SCAN predicts that ThCr2Si2-type BaRu2As2 (biaxial ε_∥ = -2.25%, (001) plane) has an average volume per atom of 21.0 Å^3/atom.